Compound & Symmetry & System & Method & Remark & Result \\
\hline
aqueous [Ta(O2)(OH)5]²⁻ & - & distorted pentagonal bipyramidal, singlet, ligand bound by 2 O; ligand, in any protonation state: peroxide & B3LYP-D4/C-PCM with no outer waters & - & distance from the most positive H to its bonded O atom 0.967 angstrom; zero-point energy 181.6 kJ/mol; coordination number of Ta 7 \\
first activated complex formed when an aqueous HF$_2$⁻ ion breaks the silicon–nitrogen bond of the SiCN model compound Si(NH$_2$)$_3$-N(CH$_3$)$_2$ & - & 3 further explicit waters, etchant at 1 mol/L, associative path; at this point: Si-F forms & ωB97M-V/SMD//B3LYP-D4 & - & WBI(Si–N_leaving) 0.48; q$_{IAO}$(central Si) 1.73 e; q$_{IAO}$(leaving N) -0.49 e; Wiberg index of the developing Si···F bond 0.18 \\
gaseous Rh(CO)2⁺ & - & singlet, cation of: dicarbonylrhodium & r²SCAN-D4//ωB97X-D3(BJ) & a ground state's spin is unsure & ΔE$_{elec}$(triplet − singlet) 0.20 eV \\
amorphous InZnO_x (In/Zn = 2/1) & - & O atom (bonded to 3 In; 1.85 Å from the defect) at interstitial H (charge +1; as a hydroxyl; nearest metals In at 2.6 Å, Zn at 2.6 Å, In at 2.7 Å, In at 3.1 Å and In at 3.2 Å) & HSE06 on r²SCAN geometries & such values missed their lab check; a learned potential made the glass; includes a lasting rearrangement of the glass & ¹⁷O C_Q 4.29 MHz \\
β-Si$_3$N$_4$(0001) surface with OH and NH densities of 6.0 and 6.0 nm⁻², respectively & - & reaction O-H* + Hf(MeCp)2Me2 → O-Hf(MeCp)Me2* + MeCpH (Hf(MeCp)2Me2 = dimethylbis(methylcyclopentadienyl)hafnium), simulation cell cross-section 1.50 nm² & r²SCAN+rVV10 & the slab has a lower form & partial charge of the reacting O atom at the transition state from Bader analysis -1.58 e; partial charge of the reacting H atom at the transition state from Bader analysis 0.18 e; partial charge of the reacting Hf atom at the transition state from Bader analysis 2.23 e \\
SiBrCH3(ads) → SiCH3(ads) + Br(ads) on TiSi(210) (Si termination, b < c < a setting) & - & - & harmonic transition-state theory on RPBE//rev-vdW-DF2 & - & decadic logarithm of the forward rate coefficient in s⁻¹ at 200 °C 8.5; decadic logarithm of the forward rate coefficient in s⁻¹ at 300 °C 9.1; decadic logarithm of the forward rate coefficient in s⁻¹ at 400 °C 9.6; 300 °C reverse rate constant per site at unit coverages, log10(k/s⁻¹) 11.6 \\
gas-phase dissociative ionization e⁻ + HfCpH2 → HfH2 + Cp⁺ + 2 e⁻ & - & - & r²SCAN-D4//ωB97X-D3(BJ) & not checked against measurements & thermochemical threshold E$_{th}$(0 K) 12.91 eV \\
Mo(CO)4* dissociation to Mo(CO)3* + CO* on β-Mo2N(001) (Mo/N termination) & - & - & harmonic transition-state theory on r²SCAN+rVV10//rev-vdW-DF2 & the same calculation in rev-vdW-DF2 missed its lab check on barriers; a bond is so stretched that an adsorbate may be little more than its pieces; a ligand is bound by another atom than usual; the saddle has no imaginary mode on a rigid slab & decadic logarithm of the forward rate coefficient in s⁻¹ at 200 °C 7.7; decadic logarithm of the forward rate coefficient in s⁻¹ at 300 °C 8.6; decadic logarithm of the forward rate coefficient in s⁻¹ at 400 °C 9.2 \\
InCl3 adsorbed on α-quartz SiO2(0001) with 9.7 geminal silanols per nm² & - & coverage 0.70 per nm², intact & RPBE-D3//r²SCAN+rVV10 & the same calculation in r2SCAN+rVV10 missed its lab check; counts from the monomer, though the vapour can be largely dimers & adsorption energy (negative if bound) -0.90 eV \\
mono-Cl-terminated Ge(111), one Cl per top-layer Ge & - & etch step (*Ge)3GeCl + H(g) → (*Ge)2GeHCl + *Ge• (H• breaking the Ge-Ge back bond), 1.25 nm^2 surface supercell & RPBE//r²SCAN+rVV10 & not checked against measurements & E$_{ads}$ before reaction (negative = bound) 0.05 eV \\
F at the Σ3 (110) twist grain boundary in bcc Mo & - & interstitial, 4.75 solute atoms per nm² & LAK + Landauer transport & the same calculation in r2SCAN missed its lab check on pure metals' clean boundaries; may not be converged & solute-induced increase in specific grain boundary resistance 0.603 fΩ m²; RA product 1.39 fΩ m²; mean probability of electron backscattering at the interface 60.8 %; Landauer–Büttiker conductance per unit area 0.4359 ×10¹⁵ S/m² \\
the 180° domain wall on (31-40) in wurtzite BeO & - & an IDB* with a kink every 3½ cells, whose step moves those kinks & r²SCAN+rVV10 & not checked against measurements & E$_{DW}$ 253.3 mJ/m²; E$_a$ for one-step motion of the whole domain wall, per unit area 143.5 mJ/m²; zero-barrier field for rigid domain-wall motion at 0 K 33 MV/cm; polarization change across the domain wall 248.6 μC/cm2 \\
amorphous InGaZnO4 with 6.9 OH per nm² & - & F atom (in F5W; bonded to W; accepting an H bond from O; one of 4 alike) of the adsorbed product of the step O-H* + WF6 → O-WF5* + HF, coverage 0.86 per nm² & r²SCAN on r²SCAN+rVV10 geometries & one small patch, and a learned potential made the glass; the surface is metastable, as it has a lower form; the product may have lower forms & atoms-in-molecules (AIM) charge on F in the ground state -0.66 e; Bader charge of F with the core hole (hole charge included) 0.03 e; increase in the adsorbate's Bader electron population with the core hole (an overestimate of the charge transfer) 0.31; range of initial-state F 1s core-level shifts among like atoms (max − min) 0.21 eV \\
aqueous oxidation of the Si-Si bond of Si(OH)3-SiH3 (a cluster model of silicon) by H2O2 with F⁻ & - & stepwise oxidation by 1 molar preassociated etchant with 3 added explicit waters & ωB97M-V/SMD//B3LYP-D4 & this method missed its lab check & in vacuo electronic energy contribution to the free energy of activation at 25 °C -28.2 kJ/mol; implicit solvation term in ΔG‡ (25 °C) 53.9 kJ/mol; vibrational zero-point term in the activation Gibbs energy at T = 25 °C 0.6 kJ/mol; thermal enthalpy correction to ΔG‡ (excluding ZPE) at 25 °C -0.3 kJ/mol; entropy term (-TΔS) of the free energy barrier at 25 °C 52.2 kJ/mol \\
wurtzite GaN with Ca on 8.33% of the cation sites and Zr on 8.33% of the cation sites & - & stress-free, one quasi-random Ga40Ca4Zr4N48 cell & PBEsol & not checked against measurements & ε$_{11}$^S (static, ⊥ c) 11.22; static dielectric constant along c at fixed strain 13.44 \\
GaN & P6$_3$mc & Ga-site Mg at a c-type TSD, b = [0001], line direction [0001], lowest-energy core found, one defect every 10.4 Å along the line & r²SCAN & - & nearest-neighbour distance of Mg in the bulk, charge state -1 2.04 angstrom; Löwdin partial charge of Mg in the bulk for the -1 charge state 1.64 e \\